Calculations on tetragonal Sc₈InS₄ in No. 87 with DFT (PBEsol) yield a density of states N(E) averaged over approximately EF ± 0.4 eV of 0.663 states/eV per atom, a modulus of rigidity (Hill average) of 39.49 GPa, an E_VRH of 102.1 GPa, a C11 of 121.4 GPa, a C12 of 65.85 GPa and a C13 of 53.00 GPa.
Calculations on trigonal Mn₉SiGe₂ in No. 164 with DFT (r2SCAN) yield a density of states N(E) averaged over approximately EF ± 0.4 eV of 0.744 states/eV per atom, a spin polarization P close to the Fermi level of -32.64 %, a modulus of rigidity (Hill average) of 82.27 GPa, an E_VRH of 198.7 GPa, a largest local magnetic moment (spin contribution) of 3.208 μB and an energy of mixing ΔE_mix (reference states: Mn₃Ge and Mn₃Si, both in space group Pm3̄m) of 4.752 meV atom⁻¹.
With DFT (r2SCAN), we obtain for tetragonal Ir₂ZnAl in No. 123 a density of states N(E) averaged over approximately EF ± 0.4 eV of 0.298 states/eV per atom, a modulus of rigidity (Hill average) of 120.6 GPa, an E_VRH of 309.8 GPa, a C11 of 410.6 GPa, a C12 of 135.9 GPa and a C13 of 169.8 GPa.
With DFT (r2SCAN), we obtain for Se at the P position in triclinic Hf₂NiP in No. 2 (1 in 8) a density of states N(E) averaged over approximately EF ± 0.4 eV of 0.562 states/eV per atom.
With r2SCAN+D3(BJ)-ATM, we obtain for Hf3Zr2CN4 in R3m a density of states N(E) averaged over approximately EF ± 0.4 eV of 0.273 states/eV per atom.
Calculations on monoclinic Pd₅Sn in No. 12 with SOGGA yield a density of states N(E) averaged over approximately EF ± 0.4 eV of 0.808 states/eV per atom.
Calculations on a neutral Ni-on-Al antisite (next to 6 Al, 4 Co, 2 Ni and 2 Ru) in orthorhombic Ru₂Co₃NiAl₆ in No. 47 (24-atom cell) with HISS yield a density of states N(E) averaged over approximately EF ± 0.4 eV of 0.237 states/eV per atom, a spin polarization P close to the Fermi level of -8.41 %, a total magnetization of the cell of 7.777 μB and a largest local magnetic moment (spin contribution) of 1.567 μB.
With DFT (LDA), we obtain for Pd substituting for Pt in RhCo6Pt in P4/mmm (1 in 4) a density of states N(E) averaged over approximately EF ± 0.4 eV of 1.440 states/eV per atom, a spin polarization P close to the Fermi level of -29.59 %, a total magnetization of the cell of 41.44 μB and a largest local magnetic moment (spin contribution) of 1.662 μB.
Calculations on Y5TiN6 in C2/m with HISS+SOC yield a density of states N(E) averaged over approximately EF ± 0.4 eV of 0.132 states/eV per atom.
With optB86b-vdW, we obtain for Cr3N2 in R-3c a density of states N(E) averaged over approximately EF ± 0.4 eV of 1.020 states/eV per atom.
With TPSS, we obtain for Cd substituting for Mn in MnAl6 in Cmcm (1 in 6) a density of states N(E) averaged over approximately EF ± 0.4 eV of 0.352 states/eV per atom.
With hybrid DFT (HSE06), we obtain for cubic V₆AlSn in No. 200 a density of states N(E) averaged over approximately EF ± 0.4 eV of 0.575 states/eV per atom, a spin polarization P close to the Fermi level of -29.12 %, a largest local magnetic moment (spin contribution) of 0.355 μB and an energy of mixing ΔE_mix (reference states: V₃Sn and V₃Al, both in space group Pm3̄n) of 1.047 meV atom⁻¹.
With DFT (PBEsol), we obtain for a neutral vacant Se site (site 1 of 2) in monoclinic ordered InTe₀.₃₇₅Se₀.₂₅S₀.₃₇₅ in No. 8 (48-atom cell) a density of states N(E) averaged over approximately EF ± 0.4 eV of 0.344 states/eV per atom.
With AM05, we obtain for monoclinic SrNiSnSi in No. 6 a density of states N(E) averaged over approximately EF ± 0.4 eV of 0.471 states/eV per atom.
With SOGGA, we obtain for L12 ScIr₃ in No. 221 a density of states N(E) averaged over approximately EF ± 0.4 eV of 0.922 states/eV per atom.
With vdW-DF3-opt2, we obtain for rocksalt ScS in No. 225 a density of states N(E) averaged over approximately EF ± 0.4 eV of 0.565 states/eV per atom.
Calculations on a neutral Si vacancy in Y2Pd5Si2 in P4/mmm (36-atom cell) with OFR2 yield a density of states N(E) averaged over approximately EF ± 0.4 eV of 0.377 states/eV per atom.
Calculations on a neutral native Al interstitial in trigonal ZrTa₃Al₂C₂ in No. 156 (32-atom cell) with hybrid DFT (HSE06) yield a density of states N(E) averaged over approximately EF ± 0.4 eV of 0.245 states/eV per atom.
Calculations on Sb at the Al position in trigonal Co₂AlSi₂ in No. 164 (1 in 6) with SCAN+rVV10 yield a density of states N(E) averaged over approximately EF ± 0.4 eV of 0.258 states/eV per atom.
With hybrid DFT (HSE06), we obtain for Re at the In position in Bi2Te3-type In₂Te₃ in No. 166 (1 in 14) a density of states N(E) averaged over approximately EF ± 0.4 eV of 0.207 states/eV per atom.
With rev-vdW-DF2, we obtain for Hf substituting for Ta in TaWGe in P31m (1 in 9) a density of states N(E) averaged over approximately EF ± 0.4 eV of 0.468 states/eV per atom.
With hybrid DFT (HSE06), we obtain for a neutral vacant Pt site (site 2 of 5) in tetragonal Y₃TaPt₁₂ in No. 123 (32-atom cell) a density of states N(E) averaged over approximately EF ± 0.4 eV of 0.374 states/eV per atom.
With DFT (r2SCAN), we obtain for As at the P position in tetragonal BaMnFeP₂ in No. 119 (1 in 10) (remark: doubtful) a density of states N(E) averaged over approximately EF ± 0.4 eV of 0.429 states/eV per atom, a spin polarization P close to the Fermi level of 62.10 %, a total magnetization of the cell of 4.91 μB and a largest local magnetic moment (spin contribution) of 3.648 μB.
With optB88-vdW, we obtain for a neutral vacant Sn site (next to 6 Te) in trigonal Sn₂AsTe in No. 164 (36-atom cell) a density of states N(E) averaged over approximately EF ± 0.4 eV of 0.457 states/eV per atom.